First-principles data

| formula | symmetry | case | method | remark | result |
|---|---|---|---|---|---|
| intermetallic TiTa | #65 | +1% biaxial strain in the (001) plane | PBEsol | - | cell volume per atom 17.1 Å³/atom |
| WHfSe2Te2 | #187 | - | rev-vdW-DF2 | - | volumetric mass density 8.576 g/cm3; mean distance to the closest neighbouring atom 2.713 Å; lattice parameter a 3.593 Å; lattice constant c 13.43 Å; mean bond length between the Hf site and its 6 nearest neighbours 2.678 Å |
| barium hafnium zirconium oxide (Ba2HfZrO6) | #123 | - | PBEsol | without LO-TO splitting | highest Γ-point phonon frequency 726 1/cm |
| ordered Mg0.75Zn0.25O | #12 | +6.75% shear strain between [100] and [010] | PET-OMAD-S+D3(BJ) (machine-learned potential) | - | total energy per atom referenced to zero strain 13.46 meV per atom; shearing stress 6.950 GPa |